Calculated properties

DFT-r2SCAN gives TiOsP (P-62m) a modulus of rigidity of 102 GPa and a Young's modulus of 271 GPa.
DFT-PBE predicts that tetragonal V2Co3RhGa2 (P-4m2) has a largest local moment of 1.14 μ_B, a net magnetization of 0.46 T, a magnitude of the spin polarisation of the Fermi-level density of states of 99 % and a min(E_non-FM) − EFM of 42 meV per magnetic atom.